According to DFT (r2SCAN), CrFe6Ge6 (P6/mmm) has a volume of 13.5 Å3/atom.